DFT results

Cu8Ga4HfMn2Ti (space group #139) / OFR2 / density of states within about 0.4 eV of the Fermi level 0.346 states/eV per atom / spin polarisation near the Fermi level 9.71 % / largest spin moment on one atom 3.748 μB
Au3In3S3Te2Se (space group Cm) / HSE06 (remark: doubtful: this method may have relaxed the cell to another structure than the given one) / density of states within about 0.4 eV of the Fermi level 0.175 states/eV per atom
Zr2CrMnCo2 (space group Cmcm) / PBEsol (remark: doubtful) / density of states within about 0.4 eV of the Fermi level 1.200 states/eV per atom / spin polarisation near the Fermi level -6.40 % / largest spin moment on one atom 1.525 μB
Au3Ge (space group #59) / SCAN / density of states within about 0.4 eV of the Fermi level 0.263 states/eV per atom
Cd3S2Sn3Te4 (space group #6), lattice fixed to that of Sn3Ge3S2Te4 / PBEsol / density of states within about 0.4 eV of the Fermi level 0.214 states/eV per atom
CuMo14Nb (space group #65), external pressure of 2 GPa / PBEsol / density of states within about 0.4 eV of the Fermi level 0.679 states/eV per atom
Co3Cu4IrTe8 (space group #166) / r²SCAN+rVV10 / density of states within about 0.4 eV of the Fermi level 0.320 states/eV per atom
Pt2S8SnW (space group #12) / PBEsol / density of states within about 0.4 eV of the Fermi level 0.352 states/eV per atom
SrCu2O3 (space group Pmmn), +1.6% biaxial strain in the (010) plane / r2SCAN / density of states within about 0.4 eV of the Fermi level 0.295 states/eV per atom
In7Ir4Rh2Sn (space group #6) / HSE06 / density of states within about 0.4 eV of the Fermi level 0.416 states/eV per atom
In3S4 (space group Fd-3m) / r²SCAN-L / density of states within about 0.4 eV of the Fermi level 0.346 states/eV per atom
B4C2Ni3RhY2 (space group #21) / TM / density of states within about 0.4 eV of the Fermi level 0.300 states/eV per atom